SCAN0 run on orthorhombic barium metasilicate, (001) biaxial strain, ε∥ = +2.4%, ε⊥ = 0 finished: photon energy at which the absorption coefficient reaches 10 μm⁻¹ = 8.255 eV, optical reflectivity at a wavelength of 589 nm = 5.503 %, index of refraction at 589 nm = 1.613, optical constant k at λ = 589 nm = 0.000, index of refraction at 193 nm = 1.767, optical constant k at λ = 193 nm = 0.000 [experiment: unstrained BaSiO3 (P212121): refractive index = 1.67]
PET-MAD-S 1.6+D3(BJ) (machine-learned potential) run on C12H12S4 (P21/c), at p = 2 GPa (remark: doubtful: the cell isn't fully relaxed) finished: frequency of the lowest Γ-point optical mode (negative values denote imaginary frequencies) = 26.66 cm^-1
r2SCAN meta-GGA run on B6NbV (Cm) finished: average nearest-neighbor distance at the 12-coordinate Nb site = 2.359 Å
HSE12s run on antimony telluride (Sb2Te3) (R-3m) (remark: doubtful) finished: density of states within about 0.2 eV of the Fermi energy = 0.222 states/eV per atom
r2SCAN meta-GGA run on BSeS (P-1) (remark: doubtful) finished: CBM effective mass = 2.37 m_0
PET-OMat-S (machine-learned potential) run on VCo3Ge3Si (R3) finished: formation enthalpy = -0.21 eV per atom
vdW-DF2 run on C12H4I4Te2S4 (P-1) (remark: doubtful) finished: hole eff. mass (directional harmonic avg.) = 2.570 m_0
PBEsol+D3(BJ) run on CO2 (P42/mnm) (remark: doubtful) finished: hole eff. mass (directional harmonic avg.) = 3.605 m_0
PET-OMat-S (machine-learned potential) run on Y2Co2CIn2 (C2/m) finished: formation enthalpy = -0.33 eV per atom
SOGGA run on Mo5Sn (Cmmm) finished: formation enthalpy = 0.11 eV per atom
GGA-PBEsol run on Fe5B2Ga (I4/mcm) finished: theoretical density = 7.748 g/cm3, average nearest-neighbor distance = 2.114 Å, a-axis length = 5.538 Å, lattice parameter c = 10.36 Å, average nearest-neighbor distance at the 10-coordinate Ga site = 2.442 Å
OFR2 run on Au2CaSn2Sr (P-3m1) finished: formation enthalpy = -0.74 eV per atom
SevenNet-l3i5 (machine-learned potential) run on CdGa2Sc2 (P4/mbm) (remark: without LO-TO splitting) finished: highest optical phonon frequency at Γ = 234 cm^-1
GGA-PBEsol run on TiSn3S7Se (R3m), +2% uniaxial strain along [0001] finished: theoretical E_gap = 0.33 eV
HSE06 hybrid DFT run on C3NbTi5 (P31m) finished: density of states within about 0.2 eV of the Fermi energy = 0.527 states/eV per atom
GAM run on At2Cd (P63mc) finished: CBM effective mass = 0.12 m_0